Calculated properties

Formula; Case; Method; Remark; Result
a-InGaZnO₄ (cooling rate 270 K/ps); "O atom (bonded to 1 In, 1 Ga and 2 Zn; 3.25 Å from the defect) at an O vacancy (charge 0; the missing O was bonded to 1 In, 1 Ga and 2 Zn; nearest metals Ga at 1.5 Å, Zn at 1.8 Å, In at 2.3 Å, Zn at 2.6 Å and Ga at 3.4 Å)"; HSE06 on r2SCAN geometries; "such values missed their lab check; a learned potential made the glass; the structure isn't a minimum in HSE06; includes a lasting rearrangement of the glass"; oxygen-17 quadrupolar coupling C_Q 3.34 MHz
a-In-Ga-O (cation ratio In:Ga = 2:1); "O atom (bonded to 1 In and 2 Ga; to 2 In and 2 Ga without the defect; 3.35 Å from the defect) at an O vacancy holding one H (charge -1; as H on metal; the missing O was bonded to 3 In and 1 Ga; nearest metals In at 1.7 Å, Ga at 2.2 Å, In at 2.2 Å, Ga at 2.5 Å and Ga at 3.5 Å)"; HSE06 on r2SCAN geometries; "such values missed their lab check; a learned potential made the glass; metals trap two of the electrons, and in HSE06 such forms are almost never as stable as charge +1"; oxygen-17 quadrupolar coupling C_Q 5.13 MHz
amorphous In-Ga-Zn oxide (In:Ga:Zn = 1:1:2); "O atom (bonded to 1 In and 3 Zn; to 1 In and 2 Zn without the defect; 3.19 Å from the defect) at interstitial H (charge -1; as a hydroxyl; nearest metals Zn at 2.3 Å, Zn at 2.5 Å, Zn at 2.6 Å, In at 2.9 Å and Zn at 2.9 Å)"; DFT (r2SCAN); "such values missed their lab check; a learned potential made the glass; it may ionize in a larger cell; metals trap two of the electrons, and in HSE06 such forms are almost never as stable as charge +1; includes a lasting rearrangement of the glass"; "oxygen-17 quadrupolar coupling C_Q -3.32 MHz; asymmetry parameter of the nuclear quadrupole interaction 0.86"
a-In-Zn-O (cation ratio In:Zn = 2:1); "O atom (bonded to 4 In; 3.95 Å from the defect) at interstitial H (charge +1; as a hydroxyl; nearest metals Zn at 2.3 Å, In at 2.6 Å, In at 2.7 Å, In at 2.8 Å and In at 2.8 Å)"; LAK on r2SCAN geometries; "such values missed their lab check; a learned potential made the glass"; oxygen-17 quadrupolar coupling C_Q 2.63 MHz